Formula & Case & Theory & Remark & Result \\
\hline
1L MoS$_2$ with a top-layer S vacancy concentration of 1/16 & etch step SF4(g) → F (on 3 Mo) + SF3 (near the surface, with no covalent bond to it) (SF4 breaking its S-F bond), 1.40 nm² cell & r2SCAN+rVV10 & charges from the smooth valence density & total Bader charge Q of the gas-derived atoms in the TS structure -0.14 e \\
bare α-Al2O3(0001) & etch step CF3I(g) → CF3 (on 1 O) + I (on 1 Al), with the surface's O-Al and O-Al formed (CF3I breaking its C-I bond), 1.37 nm² cell & r2SCAN+rVV10 & charges from the smooth valence density & summed Bader partial charge of the atoms supplied by the gas (after reaction, before product desorption) -0.26 e \\
bare monoclinic ZrO$_2$(001) slab & etch step Cl2(g) → Cl (on 1 O and 2 Zr) + Cl (on 1 Zr) (Cl2 breaking its Cl-Cl bond), 1.07 nm² cell & r2SCAN+rVV10 & the molecule's bond ends only stretched, and its full parting wasn't followed; the surface is metastable, as it has a lower form; charges from the smooth valence density & summed Bader partial charge of the atoms supplied by the gas (after reaction, before product desorption) -0.45 e \\
β-Si3N4(0001) with 6.0 Si-H and 6.0 NH per nm² & etch step (*N)2(*NH)SiH + H2O(g) → (*N)2SiH(OH)···*NH2 (H2O adding across the Si-N back bond (to *NH)), 1.50 nm² cell & r2SCAN+rVV10 & charges from the smooth valence density & total Bader charge Q of the gas-derived atoms in the TS structure -0.16 e; summed Bader partial charge of the atoms supplied by the gas (after reaction, before product desorption) -0.33 e \\
bare In0.5Ga0.5As(110) & etch step Cl2(g) → Cl (on 1 As) + Cl (on 1 Ga) (Cl2 breaking its Cl-Cl bond), 1.46 nm² cell & r2SCAN+rVV10 & the alloy is an ordered stand-in; charges from the smooth valence density & total Bader charge Q of the gas-derived atoms in the TS structure -0.68 e; summed Bader partial charge of the atoms supplied by the gas (after reaction, before product desorption) -1.08 e \\
clean GaP(001)-2×4 with mixed dimers & reaction PH2C(CH3)3(g) → PHC(CH3)3* + H* (dissociative adsorption; PHC(CH3)3 goes to the Ga atom and H to the P atom) at the two atoms of one dimer (bare Ga and bare P), 2.36 nm² cell & r2SCAN+rVV10 & charges from the smooth valence density & Bader net charge of the atoms supplied by the gas, at the transition state -0.05 e; total Bader charge of the incoming gas-phase atoms with the products adsorbed -0.71 e \\
bare wurtzite ZnO(10-10) & reaction SiCl4 → SiCl3* + Cl* (dissociative adsorption), 1.34 nm² cell & r2SCAN+rVV10 & charges from the smooth valence density & total Bader charge of the incoming gas-phase atoms with the products adsorbed 0.21 e \\